First-principles data

B2 Fe1 Mn1 [Amm2] by DFT-r2SCAN => formation energy -0.39 eV atom⁻¹